Calculated properties

With HSE06, we obtain for Bi16HfO19(SO3)7 (P1) a calculated band gap of 3.5 eV.

Calculations on Ca₃CrN₄ (Pmn2₁) with a search for surface states (r2SCAN) (remark: may differ on a face or cut of like energy) yield a calculated semilocal surface band gap of 1.35 eV.

With r2SCAN, we obtain for Fe₈Zn(101) (I4/mmm) a work function of 4.0 eV.

Calculations on Sc₄HfN₄ (R-3m) with PBEsol yield a shear modulus of 99 GPa and a Young's modulus of 248 GPa.